DFT results

formula & space group & case & method & remark & formation energy [eV] \\
\hline
ordered Sn$_{0.2}$Si$_{0.8}$ & Cm, #8 & $\mathrm{Si_{i}}^{×}$ center, 30-atom host supercell, Sn-rich regime & r2SCAN & - & 3.24 \\
Mn10Ge3Si3 & P-62m & neutral Ge-on-Si antisite, 32-atom cell, from the pure elements & HSE06 & doubtful: it includes the strain energy of another functional's geometry & 0.38 \\
CaRh$_{4}$P$_{3}$ & P4/mmm, #123 & $\mathrm{Vac_{Rh}}^{×}$ center, 32-atom simulation cell, with respect to the elemental phases & optB88-vdW & doubtful: it includes the strain energy of another functional's geometry & 1.03 \\
CaRuBi$_{2}$O$_{8}$ & P2/m, #10 & $\mathrm{Vac_{O}}^{×}$ center (site 1 of 3), 24-atom simulation cell, with respect to the elemental phases & PBEsol & - & 0.51 \\
Al$_{8}$P$_{6}$AsSb & Amm2, #38 & $\mathrm{H_{i}}^{×}$ center, 32-atom simulation cell, with respect to the elemental phases & r2SCAN+SOC & doubtful: it includes the strain energy of another functional's geometry & 2.13 \\
ordered Ge$_{1.75}$Si$_{0.25}$C & P3m1, #156 & $\mathrm{Vac_{Ge}}^{×}$ center (site 2 of 7), 36-atom simulation cell, with respect to the elemental phases & PET-OMAD-S (machine-learned potential) & - & -1.30 \\
IrAlO$_{4}$ & I4$_{1}$md, #109 & $\mathrm{N_{i}}^{×}$ center, 48-atom simulation cell, with respect to the elemental phases & BEEF-vdW & doubtful: it includes the strain energy of another functional's geometry & 5.38 \\
Zr$_{5}$TaGe$_{4}$ & P4/m, #83 & $\mathrm{Vac_{Zr}}^{×}$ center (4-fold site), 30-atom simulation cell, with respect to the elemental phases & PBEsol & - & 3.07 \\
Y$_{4}$TeSe$_{2}$ & R-3m, #166 & $\mathrm{Vac_{Se}}^{×}$ center, 28-atom simulation cell, with respect to the elemental phases & PBEsol & - & 4.31 \\
RuNi$_{4}$Al$_{5}$ & P4/m, #83 & $\mathrm{Vac_{Al}}^{×}$ center (8-fold site), 30-atom simulation cell, with respect to the elemental phases & HSE06 & doubtful: it includes the strain energy of another functional's geometry & 2.76 \\
AgAl7 & P4/mmm & neutral Ag vacancy, 32-atom cell, Al-rich & r2SCAN & - & 0.74 \\
Ga$_{2}$AlNP$_{2}$ & Cm, #8 & $\mathrm{P_{i}}^{×}$ center, 36-atom simulation cell, with respect to the elemental phases & SG4 & doubtful: it includes the strain energy of another functional's geometry & -1.92 \\
Hf$_{3}$Zr$_{3}$In & P6$_{3}$/m, #176 & $\mathrm{Hf_{In}}^{×}$ center, 28-atom simulation cell, with respect to the elemental phases & HSE06 & doubtful: it includes the strain energy of another functional's geometry & 0.54 \\
PbSn$_{3}$Te$_{4}$ & Cmmm, #65 & $\mathrm{Te_{Sn}}^{×}$ center (site 2 of 2), 32-atom simulation cell, with respect to the elemental phases & MACE-MPA-0 (machine-learned potential) & - & 1.11 \\
Ca$_{2}$Pt$_{6}$Si$_{3}$ & P31m, #157 & $\mathrm{Vac_{Ca}}^{×}$ center, 33-atom simulation cell, with respect to the elemental phases & HSE06 & doubtful: it includes the strain energy of another functional's geometry & 3.90 \\
Zn6InGa8 & R-3 & neutral Ga vacancy (next to 6 Ga, 1 In and 3 Zn), 30-atom cell, from the pure elements & r2SCAN & - & 0.02 \\